Computed values

Calculations on an O atom (bonded to 1 Ga and 2 Zn at 1.78 to 1.92 Å) in a-InGaZnO₄ model prepared by cooling at 270 K/ps (pristine structure from quench run 1) with HSE06 on r2SCAN geometries (remark: such values missed their lab check; a learned potential made the glass) yield a quadrupole coupling C_Q of ¹⁷O of -5.13 MHz.